Formula & System & Method & Remark & Result \\
\hline
clean (111) facet of Cu & tricarbonyl(trimethylenemethane)ruthenium adsorbed on a full inhibitor layer of aniline (bound by aniline → C6H6N* + ½ H2; 5.4 per nm²), 1.48 nm² supercell & r2SCAN+rVV10 & - & shortest distance from the molecule's O to an inhibitor's H 2.63 Å; height of the precursor's Ru above the undisturbed layer's top heavy atom 4.0 Å; net Bader charge of the adsorbed molecule -0.01 e \\
clean (110) facet of Mo & Mo(CO)6 adsorbed on a full inhibitor layer of pyridine (bound by pyridine → C5H4N* + ½ H2; 4.6 per nm²), less one molecule per cell,, 1.54 nm² supercell & r2SCAN+rVV10 & it binds more strongly between the inhibitors & shortest distance from the molecule's O to an inhibitor's H 2.36 Å; height of the precursor's Mo above the undisturbed layer's top heavy atom 2.8 Å; net Bader charge of the adsorbed molecule -0.09 e \\
bare W(110) & Mo(CO)6 adsorbed on a full inhibitor layer of hexanethiol (bound by HexSH → C6H13S* + ½ H2; 6.1 per nm²), 1.48 nm² cell & r2SCAN+rVV10 & - & shortest distance from the molecule's O to an inhibitor's H 2.71 Å; height of the precursor's Mo above the undisturbed layer's top heavy atom 4.2 Å; net Bader charge of the adsorbed molecule -0.10 e \\